First-principles data

When CeP6Sr3Th2 in C2/m, No. 12 is calculated with r2SCAN+rVV10, the energy above the convex hull is 1 meV atom⁻¹, the cohesive energy (E_coh) is 5.26 eV/atom, the ρ_calc is 5.37 g cm⁻³ and the spin-orbit-corrected formation energy per atom is -1.587 eV/atom.